Simulation summary

* Ti6Ta2Mo [P-3]: rev-vdW-DF2 (remark: doubtful: it includes the strain energy of another functional's geometry) ΔH_f 0.0 eV/atom
* ordered Cd₀.₄Zn₀.₆Te₀.₃S₀.₁Se₀.₆ [Pm, no. 6]: PET-OMat-S (machine-learned potential) ΔH_f -0.6 eV/atom
* La₆PSb₅ [C2/m, no. 12]: r²SCAN ΔH_f -1.6 eV/atom
* Mo₃BaTe₃ [P6₃/m, no. 176]: PBEsol ΔH_f -0.6 eV/atom
* LaRh3In4 [Im-3m]: LDA+SOC (remark: doubtful: it includes the strain energy of another functional's geometry) ΔH_f 0.1 eV/atom
* La₈Sb₄AsS₃ [C2/m, no. 12]: PBEsol ΔH_f -1.6 eV/atom
* Sr₃AsSb [Pmmn, no. 59]: r²SCAN ΔH_f -1.3 eV/atom
* CoFeCuGe₂ [Pmma, no. 51]: r²SCAN+rVV10 ΔH_f 0.0 eV/atom
* SrIr2O6 [P-31m]: r²SCAN ΔH_f -1.4 eV/atom
* Ge₆TeS₅ [Cm, no. 8]: rev-vdW-DF2 ΔH_f -0.4 eV/atom
* VMoSi [P-62m]: r²SCAN ΔH_f -0.4 eV/atom
* NiGdO₃ [R3̄c, no. 167]: r²SCAN ΔH_f -2.4 eV/atom
* Fe₃Mg₂P [R3̄m, no. 166]: r²SCAN (remark: not the ground state; doubtful: it includes the strain energy of another functional's geometry) ΔH_f -0.1 eV/atom
* Ru2CoNi3 [P3m1]: r²SCAN (remark: doubtful: it includes the strain energy of another functional's geometry) ΔH_f 0.1 eV/atom
* ordered GaSb₀.₈₇₅P₀.₁₂₅ [P3m1, no. 156]: LDA (remark: doubtful: it includes the strain energy of another functional's geometry) ΔH_f -0.1 eV/atom
* In₄Sb₂Te₉ [C2/m, no. 12]: r²SCAN+D3(BJ) ΔH_f -0.3 eV/atom
* ordered HfS₀.₂Se₁.₆Te₀.₂ [Cm, no. 8], nanosheet, layer count 1: rVV10 ΔH_f -1.2 eV/atom
* ordered Cd₀.₂₅Zn₀.₇₅S₀.₇₅Se₀.₂₅ [Cm, no. 8]: r²SCAN ΔH_f -0.9 eV/atom
* FeNaF₃ [Pnma, no. 62]: PBEsol ΔH_f -2.2 eV/atom
* Zn₃Ir₂NiLa₃ [P6̄2m, no. 189]: HSE06 (remark: doubtful: it includes the strain energy of another functional's geometry) ΔH_f -0.6 eV/atom
* TiSiC₂ [P4̄m2, no. 115]: r²SCAN+D3(BJ) ΔH_f -0.2 eV/atom
* GaO [Immm, no. 71]: SCAN+rVV10 (remark: doubtful: it includes the strain energy of another functional's geometry) ΔH_f -1.7 eV/atom
* In₃AgP₂Te₂ [P4̄m2, no. 115]: r²SCAN ΔH_f -0.3 eV/atom
* Li₂AgAsTe₄ [I4̄2m, no. 121]: optB86b-vdW (remark: doubtful: it includes the strain energy of another functional's geometry) ΔH_f -0.3 eV/atom
* CuAuBa₂ [Fm3̄m, no. 225]: HSE06 (remark: doubtful: it includes the strain energy of another functional's geometry) ΔH_f -0.3 eV/atom
* PdCuSn2 [P-3m1]: r²SCAN ΔH_f -0.2 eV/atom
* RhLiRbF₆ [P312, no. 149]: PBEsol ΔH_f -2.2 eV/atom
* Y₈C₃N [R3̄m, no. 166]: PBEsol ΔH_f -0.6 eV/atom
* PtSrO₃ [R3̄, no. 148]: SevenNet-l3i5 (machine-learned potential) ΔH_f -1.5 eV/atom
* RhTeBr [P3m1]: LDA+SOC ΔH_f -0.6 eV/atom
* TaZr₄C₄ [I4/m, no. 87]: r²SCAN ΔH_f -0.9 eV/atom
* Tl₂Li₃Br₅ [C2/m, no. 12]: r²SCAN+SOC (remark: doubtful: it includes the strain energy of another functional's geometry) ΔH_f -1.5 eV/atom